| Crystal | System | Method | Remark | Principal ¹⁷O hyperfine value (smallest in size) [MHz] | Principal ¹⁷O hyperfine value (middle in size) [MHz] | Principal ¹⁷O hyperfine value (largest in size) [MHz] | Core-polarization part of the isotropic ¹⁷O hyperfine coupling [MHz] |
|---|---|---|---|---|---|---|---|
| ferroelectric orthorhombic HfO2 | substitutional Mg impurity at the Hf site adjacent to an O vacancy defect, charge -1, spin 1/2, on the O site with 3 Hf at a mean 2.10 Å, about C1 symmetry, nucleus: O with 3 Hf at 2.06 to 2.15 Å and 1 Mg at 2.47 Å, 4.18 Å from the atom with the most spin | DFT-HSE06 | the electron may be partly the host's own | -13.1 | -13.2 | -18.3 | 1.08 |